Simulation summary

| Formula | Case | Functional | Remark | Onset of the O K-edge absorption (where the cross-section reaches 0.25 Mb) [eV] | Centroid of the O K-edge absorption (over 528 to 548 eV) [eV] | Peak energy of the O K-edge absorption (1st of 4 peaks) [eV] | Peak energy of the O K-edge absorption (2nd of 4 peaks) [eV] | Peak energy of the O K-edge absorption (3rd of 4 peaks) [eV] | Peak energy of the O K-edge absorption (4th of 4 peaks) [eV] |
|---|---|---|---|---|---|---|---|---|---|
| low-density amorphous InGaZnO4 (5.53 g/cm³) | O atom (neighbours Ga at 1.89 Å (which has 5 O), In at 2.08 Å (6 O), In at 2.20 Å (6 O)), defect-free, quenched sample 1, 1 eV broadening, energy scale calibrated to ZnO's measured peak | r²SCAN with half a core hole | such values missed their lab check; a learned potential made the glass | 531.10 | 538.53 | 533.0 | 534.6 | 540.1 | 543.8 |